Simulation summary

GGA-PBEsol run on TiAgIn (space group C2/m, no. 12) finished: isotropic aggregate VP = 4.418 km s⁻¹, speed of sound (shear waves, polycrystal) = 2.238 km s⁻¹, Debye temperature derived from elastic moduli = 284.9 K
r2SCAN meta-GGA run on AgInSSe (space group I212121, no. 24) finished: calculated largest Eg near the Fermi energy = 0.637 eV, calculated energy separation between the highest filled and lowest empty states = 0.637 eV
DFT-LDA run on BaPdIn (space group P213, no. 198), (110) face, d_slab = 10.1 Å finished: vacuum work function = 2.78 eV
GGA-PBEsol run on NiAs-type TiSe (space group P63/mmc), Li substituting for Ti, 1 in 18 finished: substitution energy = 0.25 eV
HSE06 hybrid DFT run on Ba2AuIn4Ge3 (space group C222, no. 21) finished: average DOS within approximately ±0.4 eV of the Fermi level = 0.324 states/eV per atom
MS-PBEl run on Ti4Co2Al5 (space group P2/m, no. 10) finished: atomic volume = 15.4 A^3/atom
r2SCAN meta-GGA run on alpha-Sr2VO4 (space group I4/mmm, no. 139), (001) face, d_slab = 6.3 Å finished: surface energy per unit area = 0.73 J/m²
r2SCAN-L run on PtSi2 (space group Pnnm, no. 58), Bi(Si) center, site fraction 1/16 finished: average DOS within approximately ±0.4 eV of the Fermi level = 0.346 states/eV per atom